{"compound": "NbWSe2Te2", "space_group": "#156", "system": "Sb_Te (next to 3 Nb), 1-in-8 replacement", "method": "PBE+D3(BJ)", "substitutional energy [eV]": 0.84}
{"compound": "sodium lithium fluoride (Na2LiF3)", "space_group": "#164", "system": "(10-10) surface plane, d_slab = 5.5 Å", "method": "DFT-PBE", "ionization energy [eV]": 7.49}
{"compound": "2H delafossite CuAlO2", "system": "(11-20) surface plane, d_slab = 4.3 Å", "method": "DFT-PBEsol", "ionization energy [eV]": 4.65}
{"compound": "palladium bismuth antimonide (PdBiSb)", "space_group": "#2", "method": "WC", "computed band gap E_g [eV]": 0.00}
{"compound": "scandium aluminum antimonide (ScAlSb2)", "space_group": "#160", "method": "DFT-PBE", "formation enthalpy [eV/atom]": -0.26}
{"compound": "ordered Sn0.5Ge0.5Se2", "system": "two-dimensional crystal", "method": "r²SCAN+D3(BJ)", "electron affinity (EA) [eV]": 5.61}
{"compound": "ordered Sn0.25Si0.75C", "space_group": "#156", "system": "N_C (site 1 of 4), biaxially strained by -1.5% in the ordered crystal's own (0001) plane, 1 out of 16", "method": "DFT-PBEsol", "lattice parameter a [Å]": 3.147, "c lattice constant [Å]": 10.55, "avg. dopant–NN distance (4 neighbors) [Å]": 1.942, "ΔV_atom/V_atom [%]": -0.333}
{"compound": "zinc cadmium mercury sulfide (ZnCd4HgS6)", "space_group": "#6", "method": "DFT-PBEsol", "formation enthalpy [eV/atom]": -0.57}
{"compound": "indium gallium oxide (InGaO3)", "space_group": "#8", "system": "Vac_O[0] (site 2 of 6), 30 atoms per supercell", "method": "DFT-PBEsol", "average outward relaxation of the first-neighbor shell around the defect [Å]": -0.308, "maximum atomic displacement in the host lattice [Å]": 0.435}
{"compound": "alpha-GeTe", "system": "(11-20) surface plane, d_slab = 10.4 Å", "method": "DFT-PBEsol", "γ_surf [J m⁻²]": 0.40}
{"compound": "rhombohedral Al4C3", "space_group": "R-3m", "system": "P substituting for C (5-fold site), 1 in 12", "method": "rSCAN", "remark": "doubtful: it includes the strain energy of another functional's geometry", "substitutional energy [eV]": 2.11}
{"compound": "BiSbTe3", "system": "two-dimensional crystal", "method": "PBE+D3(BJ)", "ionization energy [eV]": 5.07}